Calculated properties

Compound; Case; Functional; Remark; Result
a shorted capacitor of wurtzite AlN (0001) between Ti-ended TiN(111) electrodes; 8 cation planes thick, rock-salt TiN strained to fit the film, abrupt single-domain model, with 1/3 N removed for each outermost cation at its top interface, polarized toward the top interface, planes counted from the interface that the polarization points away from; r²SCAN+rVV10; not checked against measurements; "DOS at the Fermi level in cation layer 1 0.023 per eV per cation; DOS at the Fermi level in cation layer 2 0.0013 per eV per cation; DOS at the Fermi level in cation layer 3 0.00021 per eV per cation; DOS at the Fermi level in cation layer 4 7.2e-05 per eV per cation; DOS at the Fermi level in cation layer 5 0.00034 per eV per cation; DOS at the Fermi level in cation layer 6 0.0036 per eV per cation"
shorted capacitor of monoclinic (P21/c) ZrO2 (001) between Ni(001) electrodes; 8 cation planes thick, clamped to the polar phase's lattice, twofold axis a along the polar phase's long axis, fcc Ni strained to fit the film, abrupt single-domain model, planes counted from an interface, mean of both sides; r²SCAN+rVV10; not checked against measurements; "DOS at the Fermi level in cation layer 1 0.058 per eV per cation; DOS at the Fermi level in cation layer 2 0.0022 per eV per cation; DOS at the Fermi level in cation layer 3 0.00015 per eV per cation; DOS at the Fermi level in cation layer 4 8e-06 per eV per cation"
capacitor at V = 0 (film: wurtzite Zn0.67Mg0.33O (0001), both electrodes: CoSi2 (111) with Si termination); 8 cation planes thick, ordered alloy with zigzag chains of the rarer cation, fluorite-type CoSi2 strained to fit the film, single domain, planes counted from the interface that the polarization points away from; r²SCAN+rVV10; "not checked against measurements; an electrode reconstructed; an interface reacted"; "DOS at the Fermi level in cation layer 1 0.024 per eV per cation; DOS at the Fermi level in cation layer 2 0.0016 per eV per cation; DOS at the Fermi level in cation layer 3 0.00026 per eV per cation; DOS at the Fermi level in cation layer 4 5.3e-05 per eV per cation; DOS at the Fermi level in cation layer 5 2.4e-05 per eV per cation; DOS at the Fermi level in cation layer 6 9.1e-05 per eV per cation"
a shorted capacitor of polar (Pca21) Hf0.5Zr0.5O2 (001) between Ti-ended TiN(111) electrodes; 8 cation planes thick, ordered alloy, rock-salt TiN strained to fit the film, abrupt single-domain model, polarization counted from cubic fluorite, with Pt in place of the metal of the electrode's first plane at its top interface, polarized toward the top interface, planes counted from the interface that the polarization points away from; r²SCAN+rVV10; "not checked against measurements; an electrode reconstructed"; "DOS at the Fermi level in cation layer 1 0.19 per eV per cation; DOS at the Fermi level in cation layer 2 0.0069 per eV per cation; DOS at the Fermi level in cation layer 3 0.00058 per eV per cation; DOS at the Fermi level in cation layer 4 4.8e-05 per eV per cation; DOS at the Fermi level in cation layer 5 8.3e-06 per eV per cation; DOS at the Fermi level in cation layer 6 7.1e-05 per eV per cation"